Calculated properties

NaCuTiS3 in Pnma, holes | r2SCAN+SOC (remark: The undoped crystal's own electrons and holes change the coefficient by 10 μV/K or more up to 10¹⁸ per cm³ at 300 K, up to 10²⁰ at 600 K and up to 10²⁰ at 900 K, and the second set's often at heavier doping and lower temperature too. Those values hang on the gap, and on giving electrons and holes the same relaxation time. r2SCAN usually makes a gap too narrow. HSE06 gives these bands a gap of 0.96 eV) | 300 K Seebeck coefficient when doped to 1e+18 carriers per cubic centimeter: 438 μV/K | 300 K Seebeck coefficient when doped to 1e+19 carriers per cubic centimeter: 382 μV/K | 300 K Seebeck coefficient when doped to 1e+20 carriers per cubic centimeter: 190 μV/K | 300 K Seebeck coefficient when doped to 1e+21 carriers per cubic centimeter: 31 μV/K
Tl2C2O4 in P21/c, electrons | r2SCAN+SOC | 300 K Seebeck coefficient when doped to 1e+18 carriers per cubic centimeter: -634 μV/K | 300 K Seebeck coefficient when doped to 1e+19 carriers per cubic centimeter: -437 μV/K | 300 K Seebeck coefficient when doped to 1e+20 carriers per cubic centimeter: -247 μV/K | 300 K Seebeck coefficient when doped to 1e+21 carriers per cubic centimeter: -98 μV/K
rhombohedral Y3BiO6 in R-3, hole-type charge carriers | r2SCAN+SOC | 300 K Seebeck coefficient when doped to 1e+18 carriers per cubic centimeter: 695 μV/K | 300 K Seebeck coefficient when doped to 1e+19 carriers per cubic centimeter: 497 μV/K | 300 K Seebeck coefficient when doped to 1e+20 carriers per cubic centimeter: 298 μV/K | 300 K Seebeck coefficient when doped to 1e+21 carriers per cubic centimeter: 99 μV/K
DyBi2O4Cl in P4/mmm, holes | r2SCAN+SOC | 300 K Seebeck coefficient when doped to 1e+18 carriers per cubic centimeter: 581 μV/K | 300 K Seebeck coefficient when doped to 1e+19 carriers per cubic centimeter: 384 μV/K | 300 K Seebeck coefficient when doped to 1e+20 carriers per cubic centimeter: 196 μV/K | 300 K Seebeck coefficient when doped to 1e+21 carriers per cubic centimeter: 80 μV/K
orthorhombic SiP, conduction-band electrons | r2SCAN+SOC | 300 K Seebeck coefficient when doped to 1e+18 carriers per cubic centimeter: -563 μV/K | 300 K Seebeck coefficient when doped to 1e+19 carriers per cubic centimeter: -368 μV/K | 300 K Seebeck coefficient when doped to 1e+20 carriers per cubic centimeter: -189 μV/K | 300 K Seebeck coefficient when doped to 1e+21 carriers per cubic centimeter: -60 μV/K
β-Bi2Ti4O11, conduction-band electrons | r2SCAN+SOC | 300 K Seebeck coefficient when doped to 1e+18 carriers per cubic centimeter: -611 μV/K | 300 K Seebeck coefficient when doped to 1e+19 carriers per cubic centimeter: -414 μV/K | 300 K Seebeck coefficient when doped to 1e+20 carriers per cubic centimeter: -226 μV/K | 300 K Seebeck coefficient when doped to 1e+21 carriers per cubic centimeter: -81 μV/K
monoclinic SbF5 in C2/c, conduction-band electrons | r2SCAN+SOC | 300 K Seebeck coefficient when doped to 1e+18 carriers per cubic centimeter: -471 μV/K | 300 K Seebeck coefficient when doped to 1e+19 carriers per cubic centimeter: -276 μV/K | 300 K Seebeck coefficient when doped to 1e+20 carriers per cubic centimeter: -108 μV/K | 300 K Seebeck coefficient when doped to 1e+21 carriers per cubic centimeter: -28 μV/K
orthorhombic PtSnSe in Pca21, conduction-band electrons | r2SCAN+SOC (remark: The undoped crystal's own electrons and holes change the coefficient by 10 μV/K or more up to 10¹⁸ per cm³ at 600 K and up to 10¹⁹ at 900 K, and the second set's often at heavier doping and lower temperature too. Those values hang on the gap, and on giving electrons and holes the same relaxation time. r2SCAN usually makes a gap too narrow. HSE06 gives these bands a gap of 0.67 eV) | 300 K Seebeck coefficient when doped to 1e+18 carriers per cubic centimeter: -364 μV/K | 300 K Seebeck coefficient when doped to 1e+19 carriers per cubic centimeter: -192 μV/K | 300 K Seebeck coefficient when doped to 1e+20 carriers per cubic centimeter: -87 μV/K | 300 K Seebeck coefficient when doped to 1e+21 carriers per cubic centimeter: -35 μV/K
BaPd(SeO3)2 in C2/c, holes | r2SCAN+SOC | 300 K Seebeck coefficient when doped to 1e+18 carriers per cubic centimeter: 586 μV/K | 300 K Seebeck coefficient when doped to 1e+19 carriers per cubic centimeter: 389 μV/K | 300 K Seebeck coefficient when doped to 1e+20 carriers per cubic centimeter: 200 μV/K | 300 K Seebeck coefficient when doped to 1e+21 carriers per cubic centimeter: 67 μV/K
rhombohedral Pt2S3 in R-3m, conduction-band electrons | r2SCAN+SOC (remark: The undoped crystal's own electrons and holes change the coefficient by 10 μV/K or more up to 10²¹ per cm³ at 300 K, up to 10²¹ at 600 K and up to 10²¹ at 900 K, and the second set's often at heavier doping and lower temperature too. Those values, of which some even have their sign reversed, hang on the overlap, and on giving electrons and holes the same relaxation time. r2SCAN can close a real gap. HSE06 gives these bands no gap) | 300 K Seebeck coefficient when doped to 1e+18 carriers per cubic centimeter: 9 μV/K | 300 K Seebeck coefficient when doped to 1e+19 carriers per cubic centimeter: 9 μV/K | 300 K Seebeck coefficient when doped to 1e+20 carriers per cubic centimeter: 9 μV/K | 300 K Seebeck coefficient when doped to 1e+21 carriers per cubic centimeter: 10 μV/K
HfZr3S8 in R-3m, electrons | HSE06+SOC | 300 K Seebeck coefficient when doped to 1e+18 carriers per cubic centimeter: -528 μV/K | 300 K Seebeck coefficient when doped to 1e+19 carriers per cubic centimeter: -335 μV/K | 300 K Seebeck coefficient when doped to 1e+20 carriers per cubic centimeter: -163 μV/K | 300 K Seebeck coefficient when doped to 1e+21 carriers per cubic centimeter: -46 μV/K
monoclinic BaBiO3 in C2/m, hole-type charge carriers | HSE06+SOC | 300 K Seebeck coefficient when doped to 1e+18 carriers per cubic centimeter: 626 μV/K | 300 K Seebeck coefficient when doped to 1e+19 carriers per cubic centimeter: 427 μV/K | 300 K Seebeck coefficient when doped to 1e+20 carriers per cubic centimeter: 230 μV/K | 300 K Seebeck coefficient when doped to 1e+21 carriers per cubic centimeter: 61 μV/K
orthorhombic CaY2F8 in Fmm2, hole-type charge carriers | HSE06+SOC (remark: The holes are so heavy that they may hop rather than move in bands, which the calculation assumes) | 300 K Seebeck coefficient when doped to 1e+18 carriers per cubic centimeter: 805 μV/K | 300 K Seebeck coefficient when doped to 1e+19 carriers per cubic centimeter: 607 μV/K | 300 K Seebeck coefficient when doped to 1e+20 carriers per cubic centimeter: 408 μV/K | 300 K Seebeck coefficient when doped to 1e+21 carriers per cubic centimeter: 208 μV/K
Cu2ZnSnS4 in P-42m, holes | HSE06+SOC | 300 K Seebeck coefficient when doped to 1e+18 carriers per cubic centimeter: 556 μV/K | 300 K Seebeck coefficient when doped to 1e+19 carriers per cubic centimeter: 361 μV/K | 300 K Seebeck coefficient when doped to 1e+20 carriers per cubic centimeter: 184 μV/K | 300 K Seebeck coefficient when doped to 1e+21 carriers per cubic centimeter: 65 μV/K
orthorhombic Ti3Sn7O20 in Cmmm, hole-type charge carriers | r2SCAN+SOC | 300 K Seebeck coefficient when doped to 1e+18 carriers per cubic centimeter: 547 μV/K | 300 K Seebeck coefficient when doped to 1e+19 carriers per cubic centimeter: 350 μV/K | 300 K Seebeck coefficient when doped to 1e+20 carriers per cubic centimeter: 165 μV/K | 300 K Seebeck coefficient when doped to 1e+21 carriers per cubic centimeter: 53 μV/K
cubic NaCaIrH6 in F-43m, hole-type charge carriers | r2SCAN+SOC (remark: The holes are so heavy that they may hop rather than move in bands, which the calculation assumes) | 300 K Seebeck coefficient when doped to 1e+18 carriers per cubic centimeter: 847 μV/K | 300 K Seebeck coefficient when doped to 1e+19 carriers per cubic centimeter: 649 μV/K | 300 K Seebeck coefficient when doped to 1e+20 carriers per cubic centimeter: 450 μV/K | 300 K Seebeck coefficient when doped to 1e+21 carriers per cubic centimeter: 250 μV/K
TiRuRhAl in F-43m, holes | r2SCAN+SOC (remark: The undoped crystal's own electrons and holes change the coefficient by 10 μV/K or more up to 10¹⁹ per cm³ at 300 K, up to 10²⁰ at 600 K and up to 10²⁰ at 900 K, and the second set's often at heavier doping and lower temperature too. Those values, of which some even have their sign reversed, hang on the gap, and on giving electrons and holes the same relaxation time. HSE06 gives these bands a gap of 0.45 eV) | 300 K Seebeck coefficient when doped to 1e+18 carriers per cubic centimeter: -35 μV/K | 300 K Seebeck coefficient when doped to 1e+19 carriers per cubic centimeter: 60 μV/K | 300 K Seebeck coefficient when doped to 1e+20 carriers per cubic centimeter: 87 μV/K | 300 K Seebeck coefficient when doped to 1e+21 carriers per cubic centimeter: 25 μV/K
tetragonal Ba4SbPO in I4mm, hole-type charge carriers | r2SCAN+SOC (remark: The undoped crystal's own electrons and holes change the coefficient by 10 μV/K or more up to 10¹⁸ per cm³ at 900 K, and the second set's often at heavier doping and lower temperature too. Those values hang on the gap, and on giving electrons and holes the same relaxation time. r2SCAN usually makes a gap too narrow. HSE06 gives these bands a gap of 1.07 eV) | 300 K Seebeck coefficient when doped to 1e+18 carriers per cubic centimeter: 386 μV/K | 300 K Seebeck coefficient when doped to 1e+19 carriers per cubic centimeter: 199 μV/K | 300 K Seebeck coefficient when doped to 1e+20 carriers per cubic centimeter: 71 μV/K | 300 K Seebeck coefficient when doped to 1e+21 carriers per cubic centimeter: 41 μV/K
orthorhombic Cd2ZnSe2S in Cmc21, conduction-band electrons | HSE06+SOC | 300 K Seebeck coefficient when doped to 1e+18 carriers per cubic centimeter: -246 μV/K | 300 K Seebeck coefficient when doped to 1e+19 carriers per cubic centimeter: -89 μV/K | 300 K Seebeck coefficient when doped to 1e+20 carriers per cubic centimeter: -23 μV/K
Sr5Si3 in I4/mcm, holes | HSE06+SOC | 300 K Seebeck coefficient when doped to 1e+18 carriers per cubic centimeter: 41 μV/K | 300 K Seebeck coefficient when doped to 1e+19 carriers per cubic centimeter: 43 μV/K | 300 K Seebeck coefficient when doped to 1e+20 carriers per cubic centimeter: 57 μV/K | 300 K Seebeck coefficient when doped to 1e+21 carriers per cubic centimeter: 16 μV/K
tetragonal Bi2O2Te in I4/mmm, conduction-band electrons | HSE06+SOC | 300 K Seebeck coefficient when doped to 1e+18 carriers per cubic centimeter: -19 μV/K | 300 K Seebeck coefficient when doped to 1e+19 carriers per cubic centimeter: -108 μV/K | 300 K Seebeck coefficient when doped to 1e+20 carriers per cubic centimeter: -63 μV/K
triclinic Li6Nb2O7 in P-1, conduction-band electrons | HSE06+SOC | 300 K Seebeck coefficient when doped to 1e+18 carriers per cubic centimeter: -494 μV/K | 300 K Seebeck coefficient when doped to 1e+19 carriers per cubic centimeter: -299 μV/K | 300 K Seebeck coefficient when doped to 1e+20 carriers per cubic centimeter: -126 μV/K | 300 K Seebeck coefficient when doped to 1e+21 carriers per cubic centimeter: -43 μV/K
trigonal TlPt2S3 in P-3m1, hole-type charge carriers | r2SCAN+SOC (remark: The undoped crystal's own electrons and holes change the coefficient by 10 μV/K or more up to 10¹⁹ per cm³ at 900 K, and the second set's often at heavier doping and lower temperature too. Those values hang on the gap, and on giving electrons and holes the same relaxation time. r2SCAN usually makes a gap too narrow. HSE06 gives these bands a gap of 1.51 eV) | 300 K Seebeck coefficient when doped to 1e+18 carriers per cubic centimeter: 564 μV/K | 300 K Seebeck coefficient when doped to 1e+19 carriers per cubic centimeter: 368 μV/K | 300 K Seebeck coefficient when doped to 1e+20 carriers per cubic centimeter: 195 μV/K | 300 K Seebeck coefficient when doped to 1e+21 carriers per cubic centimeter: 88 μV/K
monoclinic K3BP2 in C2/c, conduction-band electrons | r2SCAN+SOC | 300 K Seebeck coefficient when doped to 1e+18 carriers per cubic centimeter: -532 μV/K | 300 K Seebeck coefficient when doped to 1e+19 carriers per cubic centimeter: -335 μV/K | 300 K Seebeck coefficient when doped to 1e+20 carriers per cubic centimeter: -154 μV/K | 300 K Seebeck coefficient when doped to 1e+21 carriers per cubic centimeter: -48 μV/K
tetragonal Cu6TaVS8 in P-4m2, conduction-band electrons | HSE06+SOC | 300 K Seebeck coefficient when doped to 1e+18 carriers per cubic centimeter: -564 μV/K | 300 K Seebeck coefficient when doped to 1e+19 carriers per cubic centimeter: -368 μV/K | 300 K Seebeck coefficient when doped to 1e+20 carriers per cubic centimeter: -182 μV/K | 300 K Seebeck coefficient when doped to 1e+21 carriers per cubic centimeter: -77 μV/K
Hg2Cd2ZnTe5 in I-4m2, holes | HSE06+SOC | 300 K Seebeck coefficient when doped to 1e+18 carriers per cubic centimeter: 401 μV/K | 300 K Seebeck coefficient when doped to 1e+19 carriers per cubic centimeter: 227 μV/K | 300 K Seebeck coefficient when doped to 1e+20 carriers per cubic centimeter: 91 μV/K | 300 K Seebeck coefficient when doped to 1e+21 carriers per cubic centimeter: 26 μV/K
monoclinic YAl7N8 in Cm, hole-type charge carriers | HSE06+SOC (remark: The holes are so heavy that they may hop rather than move in bands, which the calculation assumes) | 300 K Seebeck coefficient when doped to 1e+18 carriers per cubic centimeter: 724 μV/K | 300 K Seebeck coefficient when doped to 1e+19 carriers per cubic centimeter: 526 μV/K | 300 K Seebeck coefficient when doped to 1e+20 carriers per cubic centimeter: 329 μV/K | 300 K Seebeck coefficient when doped to 1e+21 carriers per cubic centimeter: 143 μV/K
trigonal KNaTeO3·3H2O in P31c, conduction-band electrons | r2SCAN+SOC | 300 K Seebeck coefficient when doped to 1e+18 carriers per cubic centimeter: -646 μV/K | 300 K Seebeck coefficient when doped to 1e+19 carriers per cubic centimeter: -448 μV/K | 300 K Seebeck coefficient when doped to 1e+20 carriers per cubic centimeter: -253 μV/K | 300 K Seebeck coefficient when doped to 1e+21 carriers per cubic centimeter: -81 μV/K
Sn3GeO8 in Immm, electrons | r2SCAN+SOC | 300 K Seebeck coefficient when doped to 1e+18 carriers per cubic centimeter: -302 μV/K | 300 K Seebeck coefficient when doped to 1e+19 carriers per cubic centimeter: -127 μV/K | 300 K Seebeck coefficient when doped to 1e+20 carriers per cubic centimeter: -33 μV/K
half-Heusler LiAlGe, conduction-band electrons | HSE06+SOC | 300 K Seebeck coefficient when doped to 1e+18 carriers per cubic centimeter: -426 μV/K | 300 K Seebeck coefficient when doped to 1e+19 carriers per cubic centimeter: -234 μV/K | 300 K Seebeck coefficient when doped to 1e+20 carriers per cubic centimeter: -80 μV/K
rhombohedral InAl3(BO3)4 in R32, conduction-band electrons | r2SCAN+SOC | 300 K Seebeck coefficient when doped to 1e+18 carriers per cubic centimeter: -422 μV/K | 300 K Seebeck coefficient when doped to 1e+19 carriers per cubic centimeter: -230 μV/K | 300 K Seebeck coefficient when doped to 1e+20 carriers per cubic centimeter: -79 μV/K
orthorhombic Sr2GeSe2S2 in Ama2, hole-type charge carriers | HSE06+SOC | 300 K Seebeck coefficient when doped to 1e+18 carriers per cubic centimeter: 572 μV/K | 300 K Seebeck coefficient when doped to 1e+19 carriers per cubic centimeter: 378 μV/K | 300 K Seebeck coefficient when doped to 1e+20 carriers per cubic centimeter: 209 μV/K | 300 K Seebeck coefficient when doped to 1e+21 carriers per cubic centimeter: 73 μV/K